{"compound": "an N dangling bond (backed by two Si) near the interface of Si2N2O on Si(001)", "system": "4.7 Å into the amorphous Si2N2O from interface 2, total charge 0, reaction: N• + H2 → N-H + H", "method": "LC-ωPBE", "remark": "one path at one site in one model; the released atom ends up bonded, not free; not checked against measurements", "Ea,rev [eV]": 1.16}
{"compound": "bilayer of GaSe-type GaInS2 (S-Ga-In-S from the bottom) on GaSe-type GaInS2 (S-In-Ga-S from the bottom) sliding from AbbA BaaB to AbbA CbbC stacking", "system": "anion positions in capital letters, lowest atomic plane first", "method": "DFT-LDA", "remark": "not checked against measurements; the LDA lacks long-range dispersion", "interlayer binding energy (in AbbA CbbC stacking) [meV/Å²]": 9.16}
{"compound": "amorphous phase of In-Ga-Zn-O with 5:1:3 cation stoichiometry", "system": "Zn atom (bonded to 4 O; 2.37 Å from the defect) at an O vacancy (charge +2; the missing O was bonded to 2 In and 2 Zn; nearest metals In at 2.1 Å, Zn at 2.4 Å, In at 2.5 Å, Zn at 2.7 Å and Zn at 2.9 Å)", "method": "LAK on r²SCAN geometries", "remark": "such values missed their lab check; a learned potential made the glass; includes a lasting rearrangement of the glass", "C_Q(⁶⁷Zn) [MHz]": 29.1}
{"compound": "HF2⁻-induced splitting of SiH2(GeH3)-GeH3 (SiGe model cluster) at its Si–Ge bond under aqueous conditions", "system": "associative attack at 1 molar etchant, with 4 more water molecules included explicitly", "method": "LC-ωPBE-D3(BJ)/SMD//B3LYP-D4", "remark": "this method missed its lab check", "ΔG of the reactant complex vs. separated reactants (25 °C) [kJ/mol]": 24.1, "G(TS1) − ΣG(isolated reactants) at 25 °C (Si–F bond formation and 2 H transfers) [kJ/mol]": 69.1, "ΔG for forming the first intermediate, an adduct, from the separate reactants at 25 °C [kJ/mol]": 58.0, "ΔG(separated reactants → Int2) at 25 °C, with the bond cleaved and a new substituent on the central atom [kJ/mol]": 98.2, "ΔG‡(TS3) relative to separated reactants (Si–F formation + 2 H transfers, 25 °C) [kJ/mol]": 104.8, "Gibbs free energy of intermediate 3 (bond cleaved, new group on the central atom) relative to the separated reactants at 25 °C [kJ/mol]": 87.1}
{"compound": "tetragonal SrTiO3", "space_group": "I4/mcm", "system": "W on Ti's site, charge +1, spin 1/2, about C1 symmetry, nucleus: Ti with 6 O at 1.88 to 2.03 Å, 3.95 Å from the atom with the most spin", "method": "PBEsol on HSE06 geometries", "remark": "hardly checked against measurements for such a metal; much of the isotropic part may be the PAW potential's error; some of the distortion may be the host's own; the orbital term is left out, and may be large", "A_iso(⁴⁷Ti) [MHz]": 3.00}
{"compound": "AlH(CH3)2 adsorbate on Al-terminated Al3Ta(110) bearing 17.2 F atoms nm⁻²", "system": "slab cell with a surface area of 1.4 nm²", "method": "rev-vdW-DF2", "remark": "this method missed its lab check on clean surfaces; the surface itself rearranges; an adsorbed state may be short-lived; it may split as it lands; the layer has a lower arrangement that the search missed; may include a further rebuilding of the surface; the layer is metastable", "E_ads (negative if bound) [eV]": -0.34}
{"compound": "polar orthorhombic HfO2 (space group 29) with cation-site Sr at 6.25% and compensating O vacancies on 3.12% of the O sublattice", "system": "Hf30Sr2O62 SQS (one configuration), (001) film strained biaxially by -2%, collective polarization reversal, anions crossing the cation planes, Pbcm-mediated", "method": "r²SCAN+rVV10", "remark": "this method missed its lab check; real films switch at far lower fields", "intrinsic coercive field for forward switching, from the steepest slope of the energy path [MV/cm]": 20.3, "theoretical intrinsic coercivity from the steepest slope of the polarization-reversal path, backward [MV/cm]": 20.2}
{"compound": "(-111)-oriented monoclinic HfO2 with a hydroxylated surface holding 2.3 terminal OH, 2.3 bridged OH and 2.3 H2O per square nanometre", "system": "surface O atom (bonded to H and 2 Hf; 0.6 Å below the adsorbate-free surface's top heavy atom) beside the adsorbed product of the step O-H* + Zr(NMe2)4 → O-Zr(NMe2)3* + HNMe2, adsorption density 0.76 nm⁻²", "method": "r²SCAN ΔSCF on r²SCAN+rVV10 geometries", "remark": "its lab check passed, but had no case like this; the product may have lower forms", "binding energy Eb of the oxygen 1s level with respect to the vacuum level of the surface without adsorbates (calibrated to one measured line) [eV]": 535.83, "binding energy offset of the oxygen 1s photoemission peak from the substrate's own peak [eV]": 1.09, "O 1s BE shift from the substrate line (initial-state part only) [eV]": 0.32, "final-state term of ΔEB(O 1s) relative to the substrate peak [eV]": 0.77}
{"compound": "4H-SiC", "space_group": "No. 186", "system": "Mg–P complex (Mg_Si–P_C), 4H polytype, charge +2, spin 3/2, on the quasi-cubic site of C and the quasi-cubic site of Si, about C3v symmetry, nucleus: C with 4 Si at 1.93 to 1.97 Å and 1 Mg at 2.36 Å, 3.15 Å from the atom with the most spin", "method": "hybrid DFT (HSE06)", "isotropic ¹³C hyperfine coupling constant [MHz]": 9.62, "b(¹³C) (where A∥ = a + 2b) [MHz]": -0.62, "local spin population from Voronoi analysis [electrons]": 0.058, "s-orbital spin population in the atom's PAW sphere [electrons]": 0.005, "p-orbital spin population in the atom's PAW sphere [electrons]": 0.035}
{"compound": "aqueous oxidation of the Si-Sb bond of SiH2(OH)-SbH2 (a cluster model of antimony-doped silicon) by ClO⁻", "system": "single-step oxidation in 1 M etchant, 3 extra water molecules treated explicitly", "method": "ωB97M-V/SMD//B3LYP-D4", "remark": "this method missed its lab check; only the oxidant's O transfer was searched, and its Cl transfer may be much faster", "free energy of activation ΔG_act (25 °C, max. rise from reactants or any prior minimum) [kJ/mol]": 35.6, "log10 of the Eyring rate constant per bond (s⁻¹) at 25 °C and 1 M etchant": 6.5, "log_10 of the per-bond second-order Eyring rate constant (M⁻¹ s⁻¹) at 25 °C in the dilute limit": 6.5}
{"compound": "non-crystalline In-Ga oxide of metal composition In:Ga = 2:1", "system": "O atom (bonded to 4 In; 3.46 Å from the defect) at interstitial H (charge -1; as a hydroxyl; nearest metals In at 2.4 Å, Ga at 2.4 Å, In at 2.6 Å, In at 2.6 Å and In at 3.1 Å)", "method": "LAK on r²SCAN geometries", "remark": "such values missed their lab check; a learned potential made the glass; metals trap two of the electrons, and in HSE06 such forms are almost never as stable as charge +1; includes a lasting rearrangement of the glass", "electric quadrupole coupling constant C_Q of the O-17 nucleus [MHz]": 2.85}
{"compound": "Q³ α-cristobalite SiO2(101) surface (4.9 SiOH nm⁻²)", "system": "band of the scissor of CH2 bonded to two C (mixed with the bend of CH bonded to two C and Ir; C-C stretch of CH bonded to two C and Ir; 3 modes per cell) at the reacting site after the step O-H* + Ir(MeCp)(chd) → O-Ir(chd)* + MeCpH (chd = 1,3-cyclohexadiene), 1.6 nm² per periodic cell", "method": "DFT (PBEsol)", "remark": "not checked against measurements; the product may have lower forms", "out-of-plane IR intensity per cell [km/mol]": 1.2}
{"compound": "PbZrO3", "space_group": "No. 55", "system": "B-for-Zr substitution", "method": "hybrid DFT (HSE06)", "remark": "a further charge may be stable; not checked against measurements", "max. stable charge state q [e]": 1, "lowest stable net charge [e]": -5}
{"compound": "ScAl", "space_group": "No. 221", "system": "vacancy-mediated migration of Fe, substitutional on the Al site, paired with V_Al", "method": "DFT (r2SCAN)", "Bader charge of Fe in the lowest-energy configuration [e]": -1.72, "m_Fe, lowest-energy state [μ_B]": 2.01, "defect relaxation volume in the ground state [Å³]": -8.8, "shortest Fe–Sc interatomic distance in the most stable configuration [Å]": 2.77, "shortest Fe–Al interatomic distance in the most stable configuration [Å]": 3.15}
{"compound": "bulk ZnF2", "space_group": "P42/mnm", "system": "etch reaction ZnF2(s) + NMe3(g) → ZnF2(NMe3)(g)", "method": "HSE06-D3(BJ)//r²SCAN+rVV10", "remark": "only r2SCAN+rVV10 has a lab check's verdict", "overall reaction energy, normalised to the number of atoms removed [eV]": 1.54}
{"compound": "amorphous In-Zn oxide (In:Zn = 1:5)", "system": "Zn atom (bonded to 4 O at 1.95 to 2.00 Å), defect-free, quenched sample 5", "method": "LAK on r²SCAN geometries", "remark": "such values missed their lab check; a learned potential made the glass", "C_Q(⁶⁷Zn) [MHz]": 15.5}